r²SCAN predicts that C9 Cs1 Ni3 Y4 (Pmn2<sub>1</sub>) has an atomic volume of 15.0 Å3/atom.
r²SCAN gives Er1 Ir1 Os1 (Imma) an atomic volume of 17.6 Å3/atom.
r²SCAN predicts that As1 Be1 K1 (C2/m) has an atomic volume of 24.4 Å3/atom.
r²SCAN gives Co1 Re1 V2 (Fm-3m) an atomic volume of 13.0 Å3/atom.
r²SCAN gives LaRhSiO (P4/nmm) an atomic volume of 18.1 Å3/atom.
r²SCAN gives Ti6Sn2N (Fm-3m) an atomic volume of 16.1 Å3/atom.
r²SCAN predicts that MnNb3N3 (Pm-3m) has an atomic volume of 11.7 Å3/atom.
r²SCAN predicts that Be1 O10 Si2 Zn4 (C222<sub>1</sub>) has an atomic volume of 11.5 Å3/atom.